{"formula": "Ge5C3", "sg": "P-4m2", "xc": "GFN1-xTB (tight binding)", "electronic density of states near the Fermi level (within about 0.2 eV) [states/eV per atom]": 0.339}
{"formula": "Cu3 Fe1 Hf4", "sg": "P4/mmm, tetragonal", "xc": "optB88-vdW", "electronic density of states near the Fermi level (within about 0.2 eV) [states/eV per atom]": 1.058, "spin polarisation in the vicinity of the Fermi level [%]": 3.90, "maximum local spin moment [Bohr magnetons]": 0.855}